Calculated properties

With r2SCAN with HSE06 band edges, we obtain for a substitutional C impurity at the As site (C_As) in cubic boron arsenide (at the defect's most favorable μ limit) a charge-state 0 formation energy (E_F at the VB maximum) of 2.36 eV and a charge-state -1 formation energy (E_F at the VB maximum) of 2.44 eV.
Calculations on a Ni vacancy (V_Ni) in BaNiO2 (barium nickel oxide) (Cmcm, orthorhombic) (at the defect's most favorable μ limit) with r2SCAN with HSE06 band edges (remark: further charges may be stable) yield a charge-state -1 formation energy (E_F at the VB maximum) of 2.19 eV and a charge-state -2 formation energy (E_F at the VB maximum) of 2.66 eV.